Simulation summary

1. MgAgSn [F4̄3m, cubic]: DFT-HSE06 theoretical band gap 0.0 eV
2. Cs2AgBiCl6 double perovskite [Fm-3m]: mBJ theoretical band gap 2.7 eV; vs lab value: band gap = 2.77 eV (double perovskite)
3. Rb₂PbCl₆ [Fm3̄m, cubic]: DFT-r2SCAN theoretical band gap 1.6 eV
4. Cd₂Mg₂HgZnS₆ [Cm, monoclinic]: WC theoretical band gap 1.5 eV
5. Ta2TiMoSi4 [Pmm2]: HISS theoretical band gap 0.0 eV
6. Hf₃Mn₂Pd [P4/mmm, tetragonal]: vdW-DF-C09 theoretical band gap 0.0 eV
7. Zr₂AlN [C2/m, monoclinic]: DFT (LDA) theoretical band gap 0.0 eV
8. RbTlCu₂I₄ [I222, orthorhombic]: DFT-PBEsol theoretical band gap 2.4 eV
9. Cs4Sr4P2BiAs [I4mm]: DFT-HSE06 theoretical band gap 1.6 eV
10. InGaB₃P₅ [Cm, monoclinic], on the lattice of InGaB3As5: DFT-HSE06 theoretical band gap 1.2 eV
11. RuRhInSn [F4̄3m, cubic]: HISS theoretical band gap 0.0 eV
12. In₅N₄P [R3m, rhombohedral], at 10 GPa: DFT-HSE06 theoretical band gap 0.0 eV
13. BaLaGa₂O₆ [Fm3̄m, cubic]: DFT-PBEsol theoretical band gap 0.0 eV
14. Ti₄Pt [R3̄m, rhombohedral], on the lattice of V4Pt: DFT-r2SCAN theoretical band gap 0.0 eV
15. B₂PAs [I4̄2d, tetragonal]: DFT-HSE06 theoretical band gap 1.9 eV
16. Pt2CuGa [Cmmm]: DFT-HSE06 theoretical band gap 0.0 eV